Calculated properties

the reaction Zn(C2H5)Cl* → ZnCl* + C2H5* on Ir(111)
functional: rev-vdW-DF2
remark: this method puts whole depositions too far uphill; a bond is so stretched that an adsorbate may be little more than its pieces
ΔE_r (each adsorbed species calculated separately): -0.64 eV

the reaction O2* → 2 O* on Rh(111) precovered with 1.9 (MeCp) per nm², 1.57 nm² cell
functional: optB88-vdW//rev-vdW-DF2
remark: not checked against measurements
ΔE_r (each adsorbed species calculated separately): -2.49 eV

hydroxylated α-cristobalite SiO2(101) with 4.9 single silanols per nm², reaction O-Mn(C5H5)* + H2 → O-MnH* + CpH (co-reactant's ligand exchange; following O-H* + MnCp2 → O-Mn(C5H5)* + CpH; the grafted Mn is bonded to one O and one OH of the surface), 1.63 nm² slab cell
functional: rev-vdW-DF2//r2SCAN+rVV10
remark: not checked against measurements; a second program differs on some of this step's energies; the reference surface isn't in its lowest form; the reference surface relaxed to a lower form
ΔE_rxn from the separated reactants to the separated products: 1.11 eV
pre-desorption reaction energy, from separated reactants to adsorbed products: 0.38 eV
desorption energy of the gas-phase product: 0.73 eV